Computed values

## GeSi2N4 (space group I-42d)
DFT-PBE results
unit cell dimension a: 6.583 Å
c: 6.680 Å

## alpha-quartz silica, N replacing O, 16.7% N
DFT-PBEsol results
remark: doubtful
relative variation of the volume per atom: 2.409 %

## hafnium oxide, thin film exposing the (100) face, about 9 Å thick, with Zr for the outermost Hf
DFT-PBEsol results
CBM depth below vacuum: 2.1 eV

## Y4InCu3 (space group Im-3m)
DFT-PBEsol results
bulk modulus B_0: 73 GPa

## SiGe (space group P3m1), neutral Si monovacancy (site 1 of 3), under +1.5% of biaxial strain in the (0001) plane ({111} on the underlying cubic axes), 24-atom cell, Ge-rich
DFT-PBEsol results
defect formation enthalpy ΔH_f: 2.4 eV

## Cu2Bi2Al2S3Cl8 (space group P6_3/m)
PBE+D3 results
remark: doubtful: it includes the strain energy of another functional's geometry
E_form: -1.1 eV/atom

## α-germanium selenide (space group Pnma)
DFT (LDA) results
calculated E_gap: 0.6 eV
lab value: band gap = 1.08 eV (indirect)

## antifluorite magnesium plumbide
DFT-PBE results
density of states N(E) averaged over approximately E_F ± 0.2 eV: 0.110 states/eV per atom

## Cd2SSe (space group P3m1), (11-20) surface, 8.4 Å film
DFT (LDA) results
CBM depth below vacuum: 4.6 eV

## Sr2ZrSnO6 (space group I4/m), (100) surface, 8.7 Å film
DFT-PBE results
IP: 5.9 eV

## TiVGe4 (space group F222)
DFT-PBE results
density of states N(E) averaged over approximately E_F ± 0.4 eV: 0.477 states/eV per atom

## Al3Ga2AsSb4 (space group Cm)
PET-OMAD-S (machine-learned potential) results
VRH shear modulus G: 29.08 GPa
isotropic Young's modulus in the Voigt–Reuss–Hill (VRH) scheme: 73.57 GPa
maximum phonon frequency at Γ (simulation cell): 330.8 cm-1
energy of mixing ΔE_mix (reference states: Ga5AsSb4 and Al5AsSb4, both in space group Cm): 6.106 meV/atom
Poisson's ratio ν_H in the Hill approximation: 0.265
calculated Vickers hardness (empirical relation): 4.392 GPa

## Ba3Hf2SnO9 (space group P4/mmm), Sr replacing Ba (site 2 of 2), 1 in 6
MACE-MPA-0 (machine-learned potential) results
substitution energy E_sub: 0.0 eV

## tin dioxide (space group P-3m1), 2D form, 2 layers
HSE06@PBE results
calculated direct gap E_g,dir: 4.049 eV
lab value: bulk SnO2 (rutile, P42/mnm): band gap = 3.7 eV (0 K)

## Zr2CN (space group P4/mmm), S replacing N, 1 in 8
AM05 results
density of states N(E) averaged over approximately E_F ± 0.4 eV: 0.257 states/eV per atom

## Zn2Cd2Se3Te (space group P3m1), neutral Zn monovacancy (next to 1 Se and 3 Te), 32-atom cell
DFT-PBEsol results
average outward relaxation of the first-neighbor shell around the defect: -0.160 Å
largest displacement magnitude among host-lattice atoms: 0.168 Å

## L21 TiFe2Sn, (110) surface, 8.4 Å film
DFT-r2SCAN results
remark: doubtful
work function Φ: 4.4 eV

## InGaSe2 (space group Cm), 2D form, 3 layers
GLLB-SC results
harmonic average of the effective mass of holes over crystal directions: 1.987 mₑ

## CaMgGe (space group F-43m), (110) surface, 4.8 Å film
HSE06@PBE results
calculated direct gap E_g,dir: 1.014 eV

## Al2GeSiO7 (space group Cm)
DFT-r2SCAN results
unit cell dimension a: 6.348 Å
length of lattice vector b: 7.811 Å
c: 4.915 Å

## In2TeS (space group Pmn2_1), (100) surface, 4.3 Å film
DFT-PBEsol results
remark: doubtful: it includes the strain energy of another functional's geometry
surface energy: 0.3 J m-2

## Bi4AsTe2Se2Br (space group Cm)
r²SCAN+rVV10 results
E_form: -0.3 eV/atom

## α-titanium nitride iodide, 2D form, 2 layers
PBE+D3(BJ) results
mean nearest-neighbour (NN) spacing: 2.274 Å
thickness excluding van der Waals radii: 14.68 Å
mean interlayer d-spacing: 8.899 Å

## aluminum sulfide (space group R-3c), (10-10) surface, 3.5 Å film
PW91 results
CBM depth below vacuum: 3.4 eV

## rock-salt tin telluride, neutral Sn-on-Te antisite, 32-atom cell, Te-rich
DFT-PBEsol results
defect formation enthalpy ΔH_f: 1.8 eV

## PtNi3Al4 (space group P4/mmm), (110) surface, 10.2 Å film
DFT (LDA) results
remark: doubtful: it includes the strain energy of another functional's geometry
surface energy: 1.9 J m-2

## SnSi5C6 (space group P31m), (10-10) surface, 4.8 Å film
DFT (LDA) results
CBM depth below vacuum: 5.2 eV

## InAlAsP (space group Pmm2), neutral P-on-As antisite, 32-atom cell, from the pure elements
DFT-PBE results
remark: doubtful: it includes the strain energy of another functional's geometry
defect formation enthalpy ΔH_f: -0.2 eV

## InGaBAs3 (space group P3m1)
DFT-PBE results
density of states N(E) averaged over approximately E_F ± 0.4 eV: 0.071 states/eV per atom

## K4ZnP2 (space group R-3m), (11-20) surface, 8.5 Å film
HSE06@PBE results
calculated E_gap: 0.9 eV

## half-Heusler TiPtGe, (110) surface, 10.5 Å film
DFT-PBEsol results
IP: 4.3 eV

## L12 trinickel silicide, (111) surface, 10.0 Å film
DFT-PBEsol results
density of states N(E) averaged over approximately E_F ± 0.2 eV: 0.939 states/eV per atom